DFT results

## monoclinic ZrO2 [P21/c], Cl on O's site, charge 0, spin 1/2, on the O site with 3 Zr at a mean 2.09 Å, about C1 symmetry, nucleus: Cl with 3 Zr at 2.44 to 2.60 Å and 3 O at 2.64 to 2.71 Å, part of the defect, 2.44 Å from the atom with the most spin
DD-PBE0 on HSE06 geometries results
remark: the isotropic part lacks core polarization
³⁵Cl isotropic HFCC: -2.84 MHz
b(³⁵Cl) (with A∥ = a + 2b): -0.35 MHz

## AlN(0001) with every outermost Al atom capped, 75% by NH2 and 25% by NH3, reaction N-H* + Hf(MeCp)2Me(OMe) → N-Hf(MeCp)2Me* + MeOH (with that N pulled off the surface, so that the unit has no bond to the surface; Hf(MeCp)2Me(OMe) = methoxo(methyl)bis(methylcyclopentadienyl)hafnium), in-plane cell area 1.00 nm²
optB88-vdW//r2SCAN+rVV10 results
remark: not checked against measurements; a product has no bond to the surface, and might desorb; the polar slab has an unscreened field
final-state energy with products adsorbed, relative to reactants at infinite separation: 0.82 eV
reaction energy from the separated reactants to the separated products: 1.40 eV
desorption energy of the gaseous by-product: 0.58 eV

## N-on-O substitutional defect at the 180° ferroelectric domain wall parallel to (11-20) in R3c LiNbO3, Y wall, q = -1, defect at rhombohedral fractional coordinates (0.875, 0.25, 0.625) of the non-polar parent, wall area per defect 82 Å²
LDA on r2SCAN+rVV10 geometries results
remark: not checked against measurements; uncorrected for its images' field, which can attract the wall
energy of attraction between the defect and the domain wall (negative if they repel): 0.075 eV
defect energy offset between the two domains, magnitude: 0.003 eV

## gaseous CoH(SiH3)(CO)3
ωB97X-D3(BJ) results
dipole moment μ: 0.39 D

## gaseous SiMeI3, name: triiodo(methyl)silane
r2SCAN-D4//ωB97X-D3(BJ) results
remark: not checked against measurements
VIE: 8.77 eV
IE_ad (rearranged cation structure): 8.83 eV
EA_v: 0.32 eV
electron affinity E(optimized neutral) − E(optimized anion): 1.50 eV
first VDE of the corresponding monoanion: 2.47 eV

## 4H-SiC [P6_3mc], V_C–P_Si pair, 4H polytype, charge +1, on the C site with 4 Si at 1.88 to 1.90 Å and the Si site with 4 C at 1.89 to 1.90 Å, atom: P with 3 C at 1.86 Å, part of the defect
HSE06 ΔSCF on r2SCAN geometries results
remark: such values missed their lab check, which had only other elements
P 2p binding energy minus that of phosphorus substituting for silicon in charge state +1: -2.03 eV

## HfCp2Me2 adsorbed on β-Si3N4(0001) with 6.0 NH2 and 6.0 NH per nm², 0.67 intact molecules per nm²
r2SCAN+rVV10 results
remark: not checked against measurements
adsorbate binding energy Eb (more negative = stronger binding): -0.69 eV

## polar orthorhombic ZrO2 whose cation sites are 6.25% La and 3.12% Ti, with 1.56% of the O sites vacant to compensate, unstressed, disorder represented by a single Zr29La2TiO63 quasirandom cell
r2SCAN+rVV10 results
remark: not checked against measurements
ε∞ (mean): 5.06

## first intermediate in the aqueous cleavage of the Si-Si bond of SiH2(SiH3)-SiH3 (a cluster model of silicon) by HF2⁻, 3 further explicit waters, etchant at 1 mol/L, associative path; at this point: adduct
ωB97M-V/SMD//B3LYP-D4 results
Wiberg bond order between the central Si and the leaving Si: 0.97
intrinsic atomic orbital partial charge on the central silicon atom: 0.48 e
IAO partial charge of the leaving silicon atom: 0.33 e
Si-F Wiberg bond order (new bond): 0.26

## single Al atom on suspended graphene with one C vacancy and N substituted at all 3 rim sites, at its landing site
r2SCAN+rVV10 results
remark: this method missed its lab check
out-of-plane distance from the centre plane of the sheet: 1.15 Å

## an adlayer of SiH on Ir(111), 1.03 nm² cell
rev-vdW-DF2 results
work function Φ at 12.6 nm⁻²: 4.04 eV
mean Bader charge per adsorbate at 12.6 per nm²: 0.86 e
work function Φ at 15.5 nm⁻²: 4.16 eV
mean Bader charge per adsorbate at 15.5 per nm²: 0.70 e

## Zn in place of one Ru atom 2.1 Å below the Ru(0001) surface
rev-vdW-DF2 results
remark: this method missed its lab check on pure metals
substitutional formation energy E_form (Zn supplied by solid zinc, Ru removed to solid ruthenium): 0.49 eV
ΔE_seg (this site minus the equivalent site at 4.2 Å depth): 0.00 eV

## hydrolytic Si–O scission aided by H3PO4(aq) in the Si(CH3)2(OH)-OSiH3 cluster representing a low-k SiCOH dielectric, associative pathway, 3 additional explicit waters, etchant concentration 1 mol/L
ωB97M-V/C-PCM//B3LYP-D4 results
remark: this method missed its lab check
ΔG(separated reactants → reactant complex) at 25 °C: 28.2 kJ mol⁻¹
ΔG(separated reactants → TS1) for Si-O formation with 2 H transfers at 25 °C: 107.0 kJ mol⁻¹
ΔG of the adduct intermediate with respect to the separate reactants at 25 °C: 104.7 kJ mol⁻¹
Gibbs free energy of TS2 (Si–O bond cleavage with H transfer) relative to the separated reactants at 25 °C: 104.0 kJ mol⁻¹
Gibbs free energy change from the separated reactants to the product complex at 25 °C: 20.9 kJ mol⁻¹

## monoclinic HfO2, Pd_Hf, ground-state structure at each charge state q
DD-r2SCAN results
remark: not checked against measurements
lowest of the three principal elastic dipole components, charge -2, Fermi level pinned to the VBM (positive = lattice dilation): 1.0 eV
intermediate principal value of the force dipole tensor (elastic dipole, positive for dilation of the crystal) in the -2 charge state, EF at the valence band top: 8.7 eV
largest eigenvalue of the defect force-dipole tensor at charge -2, with the Fermi level at the valence band edge (positive when the defect expands the lattice): 14.0 eV

## SiHN(CH3)2_ads → SiN(CH3)2_ads + H_ads on silicon-terminated TiSi2(111) with the C54 structure
rev-vdW-DF2 results
remark: not checked against measurements
reaction energy with each species adsorbed separately: 0.09 eV

## the gas-phase reaction Ru(C2H4)(CO)4 → Ru(C2H4)(CO)3 + CO
a collision-limit estimate on ωB97M-V//PBE0-D3(BJ) results
remark: not checked against measurements
log10 of the upper limit to the high-pressure-limit rate constant (s⁻¹) at 200 °C: 3.1
log10 of the upper limit to the high-pressure-limit rate constant (s⁻¹) at 300 °C: 5.8
log10 of the upper limit to the high-pressure-limit rate constant (s⁻¹) at 400 °C: 7.6